Mn1 O7 P2 (P-1)
functional: r²SCAN+U
phonon free energy Fph(50 K): 100 meV/atom
phonon free energy Fph(100 K): 99 meV/atom
phonon free energy Fph(200 K): 94 meV/atom
phonon free energy Fph(298 K): 83 meV/atom
phonon free energy Fph(600 K): 19 meV/atom
phonon free energy Fph(1000 K): -115 meV/atom

Br9 Cs3 V2 (P6_3/mmc)
functional: r²SCAN+U+rVV10
phonon free energy Fph(50 K): 18 meV/atom
phonon free energy Fph(100 K): 10 meV/atom
phonon free energy Fph(200 K): -21 meV/atom
phonon free energy Fph(298 K): -64 meV/atom
phonon free energy Fph(600 K): -240 meV/atom
phonon free energy Fph(1000 K): -532 meV/atom

Ba2 Bi2 Mg1 (Cmc2_1)
functional: r²SCAN+rVV10
phonon free energy Fph(50 K): 16 meV/atom
phonon free energy Fph(100 K): 7 meV/atom
phonon free energy Fph(200 K): -26 meV/atom
phonon free energy Fph(298 K): -70 meV/atom
phonon free energy Fph(600 K): -251 meV/atom
phonon free energy Fph(1000 K): -550 meV/atom

Al2 Si1 Te1 (I-42d)
functional: r²SCAN+rVV10
phonon free energy Fph(50 K): 43 meV/atom
phonon free energy Fph(100 K): 40 meV/atom
phonon free energy Fph(200 K): 24 meV/atom
phonon free energy Fph(298 K): -1 meV/atom
phonon free energy Fph(600 K): -118 meV/atom
phonon free energy Fph(1000 K): -331 meV/atom

BaAu2SiSe3S (P1)
functional: r²SCAN+rVV10
phonon free energy Fph(50 K): 28 meV/atom
phonon free energy Fph(100 K): 21 meV/atom
phonon free energy Fph(200 K): -6 meV/atom
phonon free energy Fph(298 K): -43 meV/atom
phonon free energy Fph(600 K): -199 meV/atom
phonon free energy Fph(1000 K): -466 meV/atom

potassium phthalimide (P2_1/c)
functional: r²SCAN+rVV10
phonon free energy Fph(50 K): 179 meV/atom
phonon free energy Fph(100 K): 177 meV/atom
phonon free energy Fph(200 K): 171 meV/atom
phonon free energy Fph(298 K): 160 meV/atom
phonon free energy Fph(600 K): 107 meV/atom
phonon free energy Fph(1000 K): -4 meV/atom

Cr1 Mn3 O6 (R-3)
functional: r²SCAN+U
phonon free energy Fph(50 K): 69 meV/atom
phonon free energy Fph(100 K): 69 meV/atom
phonon free energy Fph(200 K): 62 meV/atom
phonon free energy Fph(298 K): 48 meV/atom
phonon free energy Fph(600 K): -29 meV/atom
phonon free energy Fph(1000 K): -187 meV/atom

Cd2 Mg1 S3 (Imm2)
functional: r2SCAN
phonon free energy Fph(50 K): 36 meV/atom
phonon free energy Fph(100 K): 32 meV/atom
phonon free energy Fph(200 K): 13 meV/atom
phonon free energy Fph(298 K): -16 meV/atom
phonon free energy Fph(600 K): -146 meV/atom
phonon free energy Fph(1000 K): -378 meV/atom

MnHC2O3 (P2_1/c)
functional: r2SCAN
phonon free energy Fph(50 K): 133 meV/atom
phonon free energy Fph(100 K): 131 meV/atom
phonon free energy Fph(200 K): 124 meV/atom
phonon free energy Fph(298 K): 110 meV/atom
phonon free energy Fph(600 K): 42 meV/atom
phonon free energy Fph(1000 K): -96 meV/atom

Sc2CoSi2 (C2/m)
functional: r2SCAN
phonon free energy Fph(50 K): 46 meV/atom
phonon free energy Fph(100 K): 44 meV/atom
phonon free energy Fph(200 K): 34 meV/atom
phonon free energy Fph(298 K): 13 meV/atom
phonon free energy Fph(600 K): -89 meV/atom
phonon free energy Fph(1000 K): -284 meV/atom

chromium thiophosphate (P-1)
functional: r²SCAN+rVV10
phonon free energy Fph(50 K): 51 meV/atom
phonon free energy Fph(100 K): 49 meV/atom
phonon free energy Fph(200 K): 36 meV/atom
phonon free energy Fph(298 K): 15 meV/atom
phonon free energy Fph(600 K): -90 meV/atom
phonon free energy Fph(1000 K): -286 meV/atom

Sr2ZnMnO2S2 (P3m1)
functional: r2SCAN
phonon free energy Fph(50 K): 42 meV/atom
phonon free energy Fph(100 K): 39 meV/atom
phonon free energy Fph(200 K): 23 meV/atom
phonon free energy Fph(298 K): -2 meV/atom
phonon free energy Fph(600 K): -121 meV/atom
phonon free energy Fph(1000 K): -337 meV/atom

NaAsS2 (P21/c)
functional: r2SCAN
phonon free energy Fph(50 K): 34 meV/atom
phonon free energy Fph(100 K): 30 meV/atom
phonon free energy Fph(200 K): 11 meV/atom
phonon free energy Fph(298 K): -19 meV/atom
phonon free energy Fph(600 K): -151 meV/atom
phonon free energy Fph(1000 K): -386 meV/atom

Mn2 Na14 O9 (P-3)
functional: r²SCAN+U
phonon free energy Fph(50 K): 47 meV/atom
phonon free energy Fph(100 K): 45 meV/atom
phonon free energy Fph(200 K): 34 meV/atom
phonon free energy Fph(298 K): 13 meV/atom
phonon free energy Fph(600 K): -90 meV/atom
phonon free energy Fph(1000 K): -284 meV/atom

Ca6 Hf1 O8 (Fm-3m)
functional: r2SCAN
phonon free energy Fph(50 K): 57 meV/atom
phonon free energy Fph(100 K): 56 meV/atom
phonon free energy Fph(200 K): 48 meV/atom
phonon free energy Fph(298 K): 31 meV/atom
phonon free energy Fph(600 K): -57 meV/atom
phonon free energy Fph(1000 K): -232 meV/atom

Al1 Cu2 O4 Sc1 (P-3m1)
functional: r2SCAN
phonon free energy Fph(50 K): 68 meV/atom
phonon free energy Fph(100 K): 66 meV/atom
phonon free energy Fph(200 K): 56 meV/atom
phonon free energy Fph(298 K): 40 meV/atom
phonon free energy Fph(600 K): -47 meV/atom
phonon free energy Fph(1000 K): -217 meV/atom

Ag1 Ba1 S3 Tb1 (C2/m)
functional: r²SCAN+rVV10
phonon free energy Fph(50 K): 27 meV/atom
phonon free energy Fph(100 K): 21 meV/atom
phonon free energy Fph(200 K): -2 meV/atom
phonon free energy Fph(298 K): -36 meV/atom
phonon free energy Fph(600 K): -185 meV/atom
phonon free energy Fph(1000 K): -442 meV/atom

Hf2 Pd4 Sb4 Zr1 (I-42m)
functional: r2SCAN
phonon free energy Fph(50 K): 26 meV/atom
phonon free energy Fph(100 K): 21 meV/atom
phonon free energy Fph(200 K): 0.0 meV/atom
phonon free energy Fph(298 K): -33 meV/atom
phonon free energy Fph(600 K): -178 meV/atom
phonon free energy Fph(1000 K): -430 meV/atom

Ba1 O5 Rh1 Sr2 (Immm)
functional: r2SCAN
phonon free energy Fph(50 K): 51 meV/atom
phonon free energy Fph(100 K): 49 meV/atom
phonon free energy Fph(200 K): 36 meV/atom
phonon free energy Fph(298 K): 15 meV/atom
phonon free energy Fph(600 K): -90 meV/atom
phonon free energy Fph(1000 K): -286 meV/atom

Cr4 In1 Ni1 Se8 (F-43m)
functional: r2SCAN
phonon free energy Fph(50 K): 32 meV/atom
phonon free energy Fph(100 K): 28 meV/atom
phonon free energy Fph(200 K): 10 meV/atom
phonon free energy Fph(298 K): -19 meV/atom
phonon free energy Fph(600 K): -150 meV/atom
phonon free energy Fph(1000 K): -383 meV/atom

Fe2 N1 Zr4 (Fd-3m)
functional: r2SCAN
phonon free energy Fph(50 K): 39 meV/atom
phonon free energy Fph(100 K): 36 meV/atom
phonon free energy Fph(200 K): 21 meV/atom
phonon free energy Fph(298 K): -5 meV/atom
phonon free energy Fph(600 K): -125 meV/atom
phonon free energy Fph(1000 K): -343 meV/atom

Fe1 Mg3 O8 Si2 (Pmc2_1)
functional: r²SCAN+U
phonon free energy Fph(50 K): 84 meV/atom
phonon free energy Fph(100 K): 84 meV/atom
phonon free energy Fph(200 K): 78 meV/atom
phonon free energy Fph(298 K): 67 meV/atom
phonon free energy Fph(600 K): -2 meV/atom
phonon free energy Fph(1000 K): -145 meV/atom

Hg1 Nd2 O4 (C2/m)
functional: r2SCAN
phonon free energy Fph(50 K): 51 meV/atom
phonon free energy Fph(100 K): 48 meV/atom
phonon free energy Fph(200 K): 34 meV/atom
phonon free energy Fph(298 K): 11 meV/atom
phonon free energy Fph(600 K): -98 meV/atom
phonon free energy Fph(1000 K): -300 meV/atom

Ba2 Cd2 O2 Se1 Te1 (P3m1)
functional: r²SCAN+rVV10
phonon free energy Fph(50 K): 29 meV/atom
phonon free energy Fph(100 K): 23 meV/atom
phonon free energy Fph(200 K): -1 meV/atom
phonon free energy Fph(298 K): -36 meV/atom
phonon free energy Fph(600 K): -186 meV/atom
phonon free energy Fph(1000 K): -443 meV/atom